DFT results

| compound | functional | remark | segregation energy from the same defect in bulk Al3Sc (negative if bound) [eV] |
|---|---|---|---|
| diffusion of the interstitial N along the Σ5 (210)[001] symmetric tilt grain boundary in L12 Al3Sc | RPBE | not checked against measurements | -0.70 |